Simulation summary

According to r2SCAN+rVV10, the (01-1) surface of Tl2CN2 (P-1) has a surface energy of 0.19 J/m2.

According to r²SCAN, LaPd4As2 (221) (P42/mnm) has a surface energy of 1.11 J/m2.

According to r²SCAN, the (20-1) surface of MgV2O6 (C2/m) has a surface energy of 0.52 J/m2.

At the r2SCAN+U+rVV10 level, Cu2FeO4 (110) (Imma) shows a surface energy of 1.23 J/m2.

According to r²SCAN, Ag2CuPS4 (001) (I-4) (another cut) (remark: may be polar) has a surface energy of 1.01 J/m2.

At the r²SCAN level, Sm3InS6 (310) (Pnnm) (remark: perhaps lowered by a distortion) shows a surface energy of 0.82 J/m2.

According to r²SCAN, CaLaFeSnO6 (010) (Pc) has a surface energy of 1.21 J/m2.

According to r2SCAN+rVV10, the (001) surface of SbXe8I7F56 (I4) has a surface energy of 0.14 J/m2.

At the r2SCAN+rVV10 level, the (310) surface of wurtzite-derived Zn2SbN3 (Cmc21) shows a surface energy of 1.77 J/m2.

At the r2SCAN+rVV10 level, N-phase sodium niobium oxide (11-20) shows a surface energy of 1.30 J/m2.

At the r²SCAN level, Er3Sb2Se (010) (Immm) shows a surface energy of 0.60 J/m2.

At the r²SCAN level, AgCuInGaTe4 (101) (I-4) shows a surface energy of 0.34 J/m2.

According to r²SCAN, BaSn2S5 (001) (Pccn) has a surface energy of 0.26 J/m2.

At the r²SCAN level, a (101) slab of lutetium nickelate (LuNiO3) (Pnma) shows a surface energy of 1.77 J/m2.

According to r2SCAN+rVV10, Sn15CH64 (011) (P1) has a surface energy of 0.09 J/m2.

According to r²SCAN, the (20-21) surface of V2Ru3Be (P-3m1) has a surface energy of 3.33 J/m2.

According to r2SCAN+rVV10, YSb3S6 (10-1) (P21/m) has a surface energy of 0.28 J/m2.

At the r²SCAN level, Ho3RhO6 (21-34) (R-3) shows a surface energy of 1.48 J/m2.

At the r2SCAN+rVV10 level, the (112) surface of Ir4Ge5 (P-4c2) shows a surface energy of 1.94 J/m2.

At the r²SCAN level, MgZn4Se5 (10-10) (P3m1) shows a surface energy of 0.40 J/m2.

According to r2SCAN+rVV10, the (0001) surface of CrSe2 (P-3m1) has a surface energy of 0.27 J/m2.

According to r²SCAN, Pb7In16SnO40 (110) (Fmm2) has a surface energy of 1.12 J/m2.

At the r2SCAN+rVV10 level, CuGa2AsTe2 (116) (I-4m2) shows a surface energy of 0.59 J/m2.

According to r²SCAN, Fe7Al (114) (I4/mmm) has a surface energy of 2.43 J/m2.